First-principles data

interstitial C near the interface of SiO2 on 4H-SiC(1-100), 0.6 Å into the amorphous SiO2 from interface 2, bonded to 1 O + 1 Si at charge +2, bonded to 3 Si at charge -2, Fermi level at the VBM of 4H-SiC, against graphite
functional: DFT (r2SCAN)
remark: one site in one model; not checked against measurements
E_form(q = +2): 4.71 eV
E_form(q = +1): 3.94 eV
E_form(q = 0): 4.36 eV

IrO(MeCp) adsorbed on Ir(100)
functional: rev-vdW-DF2
remark: this method missed its lab check; an adsorbate's ring lies on the surface, and has nearly left its metal
formation energy taking Ir(s), CH4(g), H2O(g) and H2(g) as the reference states: 4.87 eV